{"formula": "Sr2CoCuP2", "sg": "P-6m2, no. 187", "xc": "DFT (PBEsol)", "calculated band-gap energy [eV]": 0.00}
{"formula": "Ti4MoN4", "sg": "I4/m, no. 87", "case": "(100) face, 6.6 Å film", "xc": "HISS", "calculated band-gap energy [eV]": 0.00}
{"formula": "Ti3Sn", "sg": "Cmcm, no. 63", "xc": "r2SCAN meta-GGA", "calculated band-gap energy [eV]": 0.00}
{"formula": "Y4NiPd2PtAs4", "sg": "Pm, no. 6", "xc": "PBEsol+DMFT", "calculated band-gap energy [eV]": 0.00}
{"formula": "Zr3ZnN", "sg": "Cmcm", "case": "(110) surface, 12.7 Å film", "xc": "r2SCAN meta-GGA", "calculated band-gap energy [eV]": 0.00}
{"formula": "CsRbNa2SeS", "sg": "Imm2", "xc": "DFT-LDA", "calculated band-gap energy [eV]": 1.89}
{"formula": "Mg3La3Pt2Pd", "sg": "P-62m", "xc": "HSEsol", "calculated band-gap energy [eV]": 0.00}
{"formula": "MgLaPd2Ge2", "case": "film, in (10-10) orientation,, about 8 Å thick (on the ordered crystal's own axes), with Ni for the outermost Pd", "xc": "HISS+SOC", "calculated band-gap energy [eV]": 0.00}